First-principles data

Mn2SbBi in P-6m2, (11-20) surface, 6.3 Å film; PBE; DOS near EF (about ±0.2 eV): 0.521 states/eV per atom; DOS spin polarization near EF: -4.38 %; maximum local spin moment: 3.599 Bohr magnetons
HfTiN2 in C2/m, (010) surface, 4.6 Å film; r2SCAN; DOS near EF (about ±0.2 eV): 0.617 states/eV per atom